First-principles data

When triclinic In2TeS5 (space group P1) is calculated with revTPSS (remark: doubtful: it includes the strain energy of another functional's geometry), the enthalpy of formation is -0.27 eV/atom.

We ran vdW-DF2 on monoclinic Hf2SnSSe5 (space group Cm) and found that its enthalpy of formation is -1.00 eV/atom.